Formula & Symmetry & Case & Theory & Remark & Result \\
\hline
ZnAuAgGeSe$_{4}$ & I$\bar{4}$ & - & DFT-PBEsol & doubtful: the cell and its end members may not have kept one structure & mixing enthalpy with respect to I$\bar{4}$ Ag$_{2}$ZnGeSe$_{4}$ and I$\bar{4}$ Au$_{2}$ZnGeSe$_{4}$ 0.351 meV atom⁻¹ \\
V$_{2}$ZrC$_{2}$ & R$\bar{3}$m & - & MACE-MPA-0 (machine-learned potential) & - & mean atomic volume 11.8 Å3/atom \\
Sc$_{2}$Cl$_{2}$IBr$_{3}$ & P1 & - & HSE06+D3 & - & computed energy band gap 3.87 eV \\
Ga$_{2}$In$_{5}$P$_{3}$Sb$_{4}$ & R3m & - & DFT-r2SCAN & - & formation energy -0.18 eV atom⁻¹ \\
Al$_{6}$P$_{2}$AsSb$_{3}$ & P3m1 & -3% biaxial strain in the (11-20) plane & DFT-PBEsol & - & lowest optical-branch frequency at the BZ center (negative for an imaginary mode) 30.05 cm-1 \\
YHBrI & P6$_{3}$mc & at 1 GPa & HSE06+D3 & without LO-TO splitting & highest phonon wavenumber at q = 0 (without LO–TO splitting) 1053 cm-1 \\
Bi$_{2}$PtCa & P$\bar{6}$m2 & - & WC & - & computed energy band gap 0.00 eV \\
BaAs$_{2}$Sb & C2/m & - & PET-OMAD-S (machine-learned potential) & - & mean atomic volume 29.7 Å3/atom \\
Pb2AlNbO6 & Pmm2 & - & DFT-r2SCAN & - & computed smallest direct gap 1.934 eV \\
CuSiTe$_{3}$ & R$\bar{3}$ & - & DFT-r2SCAN & doubtful: it includes the strain energy of another functional's geometry & formation energy 0.02 eV atom⁻¹ \\
BiIn$_{2}$SbS$_{2}$ & Cm & - & r²SCAN+D3(BJ) & - & density 5.791 g/cm3; mean nearest-neighbour distance 2.644 Å; average distance d$_{avg}$ from Sb to the 3 nearest atoms 2.887 Å; average distance d$_{avg}$ from Bi to the 3 nearest atoms 2.916 Å \\
K$_{6}$O$_{2}$S & P$\bar{3}$1m & at 1.5 GPa & PET-OMat-S (machine-learned potential) & - & lowest optical-branch frequency at the BZ center (negative for an imaginary mode) 30.32 cm-1 \\
Zn2Cu & P4/nmm & on the lattice of Ag2Cu & DFT-PBEsol & - & mean nearest-neighbour distance 2.672 Å; average distance from the Zn site to its first coordination shell 2.835 Å \\
Pt$_{3}$CoFe$_{2}$ & P2/m & - & HSE12s & - & mean atomic volume 14.7 Å3/atom \\
Sc2AlGaN4 & R3m & - & DFT-PBEsol & - & θ$_{D}$^el 816.2 K \\
IrV$_{2}$Ti & P4$_{2}$/mmc & - & DFT-PBEsol & - & compression modulus 231 GPa \\